DFT results

| Formula | Space group | System | Method | E_vac − E_VBM [eV] |
|---|---|---|---|---|
| Li2BaSiTe4 | I-42m | (100) facet, 3.7 Å slab | HSE | 5.79 |